{"compound": "P on the Si sublattice at the (131) twin in C54 TiSi2", "system": "1.37 solute atoms per nm², with a the shortest axis and c the longest", "method": "RPBE", "remark": "not checked against measurements", "E_seg at the most stable site vs. the same site type in bulk TiSi2 (negative if bound) [eV]": -0.10}